DFT results

DFT (r2SCAN) gives monoclinic RuCoIrNiSi8 (P2/m, No. 10) (remark: doubtful: the cell and its end members may not have kept one structure) an energy of mixing from RuCo2NiSi8 and RuIr2NiSi8 in the P2/m structure of -5.966 meV/atom.